Computed values

[r2SCAN+rVV10] HoTiO3Cl in C2/m: density = 5.67 g/cm³, energy above competing phases = 56 meV/atom
[r2SCAN+rVV10] Nd2MgZnAs2O2 in P-4m2: shear modulus = 45 GPa, Young's modulus = 113 GPa
[r²SCAN] As2TeSe2 in P21/c: shear modulus = 10 GPa, Young's modulus = 24 GPa
[a device simulation on DFT inputs] Rb2GeS3 in C2/m, light: sun, lifetime: 1, gap: HSE06, bands: semilocal, electron mobility: 11, hole mobility: 7.3, shift: -0.09 (remark: with an input set by hand): mobility of electrons in the cell = 11.0 cm²/(V s), mobility of holes in the cell = 7.3 cm²/(V s)